Mn2Ga2S5 in No. 164 | r²SCAN+rVV10 | ΔHf -0.94 eV atom⁻¹
GeSiAs2 in Pm | r2SCAN | ΔHf -0.06 eV atom⁻¹
molybdenum dinitride in No. 187 | r2SCAN | magnetic moment 0.00 Bohr magnetons per atom
FeCo4Ni2CuB4 in No. 6 | r2SCAN | bulk modulus B 244 GPa